First-principles data

* Ag1 Ga1 Se1 Te1 (R3m): r²SCAN+D4 theoretical Eg 0.00 eV
* SnGeO4 (P2/c), -1% biaxial strain in the (001) plane: PET-MAD-S 1.6 (machine-learned potential) energy relative to the unstrained structure 2.487 meV/atom, avg. in-plane stress (+ = tension) -3.936 GPa
* TiWO5 (Pmn21), -1% biaxial strain in the (010) plane: GGA-PBE energy relative to the unstrained structure 3.006 meV/atom, avg. in-plane stress (+ = tension) -3.597 GPa
* wurtzite CdS, +2.25% [11-20]/[0001] shear strain: PBE+D3(BJ) directional harmonic mean hole mass ⟨1/mh*⟩⁻¹ 0.336 mₑ, energy relative to the unstrained structure 0.544 meV/atom, shear stress τ 0.301 GPa; vs expt.: unstrained CdS (P63mc): hole mass = 0.8 m_e (300 K)